MgSnAsP (space group I212121, orthorhombic) / HSE06 hybrid DFT / theoretical energy gap: 1.7 eV
Tl2AgGaF6 (space group Fm-3m, cubic) / HSE06 hybrid DFT / atomic volume: 17 Å³ per atom
YbOsSi2 (space group Cmcm, orthorhombic) / r2SCAN meta-GGA / formation enthalpy: -0.6 eV/atom
antiperovskite Sm3AlC / r2SCAN meta-GGA / atomic volume: 25 Å³ per atom
hexagonal GST-225 / r2SCAN+rVV10 / mass density: 6.27 g/cc / energy relative to the most stable decomposition products: 18 meV per atom / atomization energy per atom: 2.99 eV/atom / N(E_F): 0.06 per eV per atom; vs measured: density 6.441 g/cm³ (trigonal, X-ray density)
Cs2PdBi2 (space group Cmcm, orthorhombic) / HSE06 hybrid DFT / theoretical energy gap: 1.0 eV
ZnGaTiN3 (space group R3m, rhombohedral) / r2SCAN meta-GGA / mass density: 5.73 g/cc / energy relative to the most stable decomposition products: 54 meV per atom / atomization energy per atom: 4.77 eV/atom
KBaSn4 (space group P-3m1, trigonal) / r2SCAN meta-GGA / atomic volume: 36 Å³ per atom
RbCr2AsSe2 (space group P-6m2) / r2SCAN with spin-orbit coupling in second variation / r2SCAN m_orb at the site with the largest local moment: -0.003 Bohr magnetons
MnInAs (space group P4/nmm, tetragonal), transition: Néel / PBE linear response / Curie-Weiss temperature from linear response: -921 K
Al2GeAs2Te (space group R3m, rhombohedral) / HSE06 hybrid DFT / theoretical direct band gap: 1.43 eV
CrBe2 (space group Fd-3m, cubic) / r2SCAN meta-GGA / formation enthalpy: -0.3 eV/atom
NaHgVO4 (space group Cmcm, orthorhombic) / r2SCAN meta-GGA / atomic volume: 14 Å³ per atom
Ce3Ta2N6 (space group I4/mmm, tetragonal) / r2SCAN meta-GGA / mass density: 8.99 g/cc / energy relative to the most stable decomposition products: -41 meV per atom / atomization energy per atom: 6.76 eV/atom / N(E_F): 0.57 per eV per atom
VO (space group R3m) / r2SCAN+U / max. atomic moment: 2.18 Bohr magnetons / magnetisation μ_0M: 0.00 T / FM stabilisation energy against the most favourable competing order: -307 meV per magnetic atom
Re4BC (space group P-6m2, hexagonal) / r2SCAN meta-GGA / shear modulus μ: 248 GPa / E: 616 GPa